According to rVV10, Mg2Ga2S2Se3 (P-3m1) has a B0 of 41 GPa.
According to DFT (PBEsol), InCuCa (P-62m) has a B0 of 57 GPa.
At the DFT (PBEsol) level, Li2MgZrSe3S (Pm) shows a B0 of 50 GPa.
According to r2SCAN meta-GGA, Ga4PBi3 (P-43m) has a B0 of 50 GPa.
At the DFT (PBEsol) level, AuYSi (Pnma) shows a B0 of 113 GPa.
At the MACE-MPA-0+D3(BJ) (machine-learned potential) level, Tl2SrO2 (R-3m) shows a B0 of 23 GPa.
At the DFT (PBEsol) level, AlIn3As2Sb2 (R3m) shows a B0 of 50 GPa.
At the MACE-MPA-0 (machine-learned potential) level, Mo2WReNb8 (C2/m) shows a B0 of 231 GPa.
At the EAM (force field) level, AlPd6Ti5 (Immm) (remark: doubtful: it relaxed to a cell whose proportions differ from the given one's by over 8%) shows a B0 of 114 GPa.
At the r2SCAN meta-GGA level, NaTlS2 (C2/m) shows a B0 of 46 GPa.
At the PET-MAD-S 1.6+D3(BJ) (machine-learned potential) level, Cs2Tl3IBr4 (Cm) shows a B0 of 14 GPa.
According to r2SCAN meta-GGA, SrScAgSSe2 (Cmcm) has a B0 of 57 GPa.
According to vdW-DF-C09, Bi2PoSe2 (R3m) has a B0 of 47 GPa.
According to HSE06 hybrid DFT, BaAsP2 (P-1) has a B0 of 42 GPa.
According to PET-OMat-S (machine-learned potential), HgCd4Se5 (I-4m2) has a B0 of 44 GPa.
At the EAM (force field) level, Al2CuTi (R-3m) shows a B0 of 87 GPa.